compound & symmetry & system & theory & remark & result \\
\hline
(100) ordered W$_{0.5}$Mo$_{0.5}$Si$_2$ surface & C2/m, no. 12 & slab thickness = 7.8 Å & DFT-PBEsol & - & electron work function 4.51 eV \\
Ga$_4$TeSe$_2$S & P3m1, no. 156 & antimony incorporated on the tellurium sublattice, 1 in every 4 substituted & PBE+D3(BJ) & doubtful: the moment doesn't fit the electron count, so bands are partly filled on this k-mesh & total spin moment per cell 0.556 Bohr magnetons; highest spin moment of any atom 0.099 Bohr magnetons \\
(11$\bar{2}$0) Hf$_2$Zr$_2$CN$_3$ surface & R3m, no. 160 & slab thickness = 6.4 Å & DFT-r2SCAN & doubtful: it includes the strain energy of another functional's geometry & surface energy γ 3.12 J m⁻² \\
(001) C49 ZrSi$_2$ surface & - & slab thickness = 3.7 Å & AM05 & - & DOS near E$_F$ (about ±0.2 eV) 0.542 states/eV per atom \\